First-principles data

At the HSE06 + spin-orbit coupling level, electrons in Ag2SiTe3 in Cc shows a Seebeck coefficient at 600 K (doping 1e+18 per cm³) of -374 μV/K, a Seebeck coefficient at 600 K (doping 1e+19 per cm³) of -208 μV/K, a Seebeck coefficient at 600 K (doping 1e+20 per cm³) of -142 μV/K and a Seebeck coefficient at 600 K (doping 1e+21 per cm³) of -66 μV/K.
According to HSE06 + spin-orbit coupling, negative charge carriers (e⁻) in GeInTe₃ in #162 has a Seebeck coefficient at 600 K (doping 1e+18 per cm³) of -581 μV/K, a Seebeck coefficient at 600 K (doping 1e+19 per cm³) of -384 μV/K, a Seebeck coefficient at 600 K (doping 1e+20 per cm³) of -198 μV/K and a Seebeck coefficient at 600 K (doping 1e+21 per cm³) of -58 μV/K.
According to HSE06 + spin-orbit coupling, negative charge carriers (e⁻) in BeSe₂Zn in #8 has a Seebeck coefficient at 600 K (doping 1e+18 per cm³) of -570 μV/K, a Seebeck coefficient at 600 K (doping 1e+19 per cm³) of -374 μV/K, a Seebeck coefficient at 600 K (doping 1e+20 per cm³) of -194 μV/K and a Seebeck coefficient at 600 K (doping 1e+21 per cm³) of -60 μV/K.
According to r2SCAN + spin-orbit coupling, hole carriers in CdF₆Sn in #148 has a Seebeck coefficient at 600 K (doping 1e+18 per cm³) of 880 μV/K, a Seebeck coefficient at 600 K (doping 1e+19 per cm³) of 681 μV/K, a Seebeck coefficient at 600 K (doping 1e+20 per cm³) of 483 μV/K and a Seebeck coefficient at 600 K (doping 1e+21 per cm³) of 284 μV/K.